DFT results

In the lab, Tl2O3 (Ia-3) shows a = 10.57 Å (D5_3 (bixbyite type)).
Q: What does B3LYP give for Tl2O3 (Ia-3)?
A: The lattice constant a is 10.685 Å.